* C8H12Cl6CuN4S2 (space group P-1): r²SCAN+rVV10 1s-projected electron count per H site in the occupied bands 0.5, centre of gravity of the occupied H 1s states with respect to the top of the valence band -7.15 eV, 3p-projected electron count per S site in the occupied bands 3.7, centre of gravity of the occupied S 3p states with respect to the top of the valence band -3.86 eV, 3p-projected electron count per Cl site in the occupied bands 5.5, centre of gravity of the occupied Cl 3p states with respect to the top of the valence band -2.15 eV
* FeGe3Y (space group Cmcm): r2SCAN 4d-projected electron count per Y site in the occupied bands 2.1, band center ε_4d − EF of occupied Y states -3.79 eV, 3d-projected electron count per Fe site in the occupied bands 6.9, band center ε_3d − EF of occupied Fe states -2.67 eV, 4s-projected electron count per Ge site in the occupied bands 1.4, band center ε_4s − EF of occupied Ge states -9.29 eV
* BaIn2Pd3 (space group Cmcm): r2SCAN 5p-projected electron count per In site in the occupied bands 2.2, band center ε_5p − EF of occupied In states -2.94 eV
* K3NiNp2O9 (space group P3m1): r²SCAN+U 5f-projected electron count per Np site in the occupied bands 3.5, centre of gravity of the occupied Np 5f states with respect to the top of the valence band -1.99 eV, 2p-projected electron count per O site in the occupied bands 4.7, centre of gravity of the occupied O 2p states with respect to the top of the valence band -2.26 eV
* HfIr4Zn2Sn (space group P4/mmm): r2SCAN 5s-projected electron count per Sn site in the occupied bands 1.3, band center ε_5s − EF of occupied Sn states -9.30 eV, 5p-projected electron count per Sn site in the occupied bands 2.9, band center ε_5p − EF of occupied Sn states -5.06 eV
* Cr3Hf2Si (space group P63/mmc): r2SCAN 5d-projected electron count per Hf site in the occupied bands 3.1, band center ε_5d − EF of occupied Hf states -1.95 eV, 3d-projected electron count per Cr site in the occupied bands 5.1, band center ε_3d − EF of occupied Cr states -1.79 eV, 3p-projected electron count per Si site in the occupied bands 3.0, band center ε_3p − EF of occupied Si states -3.58 eV
* Au4Ba3Mg2 (space group C2/m): r2SCAN 5p-projected electron count per Ba site in the occupied bands 6.0, band center ε_5p − EF of occupied Ba states -14.16 eV, 5d-projected electron count per Au site in the occupied bands 9.8, band center ε_5d − EF of occupied Au states -4.71 eV
* Sc4AsPTe2 (space group P2/m): r2SCAN 3p-projected electron count per P site in the occupied bands 4.1, band center ε_3p − EF of occupied P states -3.56 eV, 5s-projected electron count per Te site in the occupied bands 1.7, band center ε_5s − EF of occupied Te states -12.29 eV, 5p-projected electron count per Te site in the occupied bands 4.7, band center ε_5p − EF of occupied Te states -3.90 eV
* CuGeRhS4 (space group Imma): r2SCAN 3d-projected electron count per Cu site in the occupied bands 9.7, centre of gravity of the occupied Cu 3d states with respect to the top of the valence band -1.98 eV, 4d-projected electron count per Rh site in the occupied bands 7.8, centre of gravity of the occupied Rh 4d states with respect to the top of the valence band -2.90 eV, 4s-projected electron count per Ge site in the occupied bands 1.3, centre of gravity of the occupied Ge 4s states with respect to the top of the valence band -9.28 eV
* AgCl6Ir (space group C2): r²SCAN+rVV10 4d-projected electron count per Ag site in the occupied bands 9.6, centre of gravity of the occupied Ag 4d states with respect to the top of the valence band -3.18 eV, 5d-projected electron count per Ir site in the occupied bands 7.1, centre of gravity of the occupied Ir 5d states with respect to the top of the valence band -3.11 eV, 3p-projected electron count per Cl site in the occupied bands 5.3, centre of gravity of the occupied Cl 3p states with respect to the top of the valence band -2.79 eV
* B2Ni2Sc (space group C2/c): r2SCAN 3d-projected electron count per Sc site in the occupied bands 1.8, band center ε_3d − EF of occupied Sc states -2.68 eV, 3d-projected electron count per Ni site in the occupied bands 8.7, band center ε_3d − EF of occupied Ni states -2.90 eV, 2p-projected electron count per B site in the occupied bands 2.8, band center ε_2p − EF of occupied B states -4.47 eV
* LiPbInBr4 (space group P21/m): r²SCAN+rVV10 4p-projected electron count per Br site in the occupied bands 5.5, centre of gravity of the occupied Br 4p states with respect to the top of the valence band -2.05 eV